Benchmark for Au8Al3 (R-3c)

Lattice constant a
- calculated, r²SCAN: 7.775 Å
- measured: 7.71 Å (hexagonal axes)

Lattice constant c
- calculated, r²SCAN: 42.26 Å
- measured: 41.9 Å (hexagonal axes)